MAX-phase niobium gallium carbide, substitutional Mo impurity at the Nb site (Mo_Nb), 1 out of 16 by DFT (PBEsol) => substitution energy E_sub 0.80 eV
orthorhombic barium bismuth oxide (BaBi2O6) [Fddd, No. 70], substitutional Mo impurity at the Bi site (Mo_Bi), 1 out of 8 by HSE06 hybrid DFT (remark: doubtful: it includes the strain energy of another functional's geometry) => substitution energy E_sub -4.16 eV
orthorhombic Mn3Ni intermetallic [Fmmm, No. 69], substitutional Co impurity at the Ni site (Co_Ni), 1 out of 8 by MACE-MPA-0 (machine-learned potential) => substitution energy E_sub 0.01 eV
hexagonal zirconium titanium arsenide (ZrTiAs2) [P63mc, No. 186], substitutional Mo impurity at the Ti site (Mo_Ti), 1 out of 8 by HSE06 hybrid DFT (remark: doubtful: it includes the strain energy of another functional's geometry) => substitution energy E_sub 2.26 eV
tetragonal Mg4AlSn intermetallic [P4/mmm, No. 123], substitutional Zn impurity at the Al site (Zn_Al), 1 out of 4 by PET-OMat-S (machine-learned potential) => substitution energy E_sub -0.21 eV
Ti6MoCo5 [Immm], Nb substituting for Ti (8-fold site), 1 in 12 by DFT (PBEsol) => substitution energy E_sub 0.77 eV
TlSe-type GaInTe2, substitutional Sb impurity at the In site (Sb_In), 1 out of 8 by MACE-MPA-0 (machine-learned potential) (remark: doubtful: the cell's symmetry or starting geometry may have kept it from a lower structure) => substitution energy E_sub 1.19 eV
orthorhombic GaInPAs [Pmm2, No. 25], substitutional S impurity at the P site (S_P) (next to 2 Ga and 2 In), 1 out of 8 by DFT-LDA (remark: doubtful: it includes the strain energy of another functional's geometry) => substitution energy E_sub -0.11 eV
fct PtCo, substitutional Sc impurity at the Pt site (Sc_Pt), 1 out of 16 by PET-OMat-S (machine-learned potential) => substitution energy E_sub -1.04 eV
hexagonal copper rhodium germanide (CuRhGe) [P-62m, No. 189], substitutional Al impurity at the Ge site (Al_Ge) (next to 6 Cu and 3 Rh), 1 out of 9 by r2SCAN meta-GGA => substitution energy E_sub -0.47 eV
monoclinic sodium gallium germanide (Na5GaGe2) [P21/m, No. 11], substitutional Pb impurity at the Ga site (Pb_Ga), 1 out of 4 by PET-OMAD-S (machine-learned potential) => substitution energy E_sub 0.69 eV
Fr2WF6 [Fm-3m], Sb substituting for W, 1 in 4 by DFT (PBEsol) => substitution energy E_sub -1.62 eV